According to r²SCAN+rVV10, Ta₅W₃(112) in P4/mmm has an electron work function of 4.3 eV.

According to r²SCAN+rVV10, SrPdIn₂(112) in Cmcm has an electron work function of 3.6 eV.